When BaAg2Br8 (space group I422) is calculated with GGA-PBEsol, the formation energy is -0.82 eV per atom.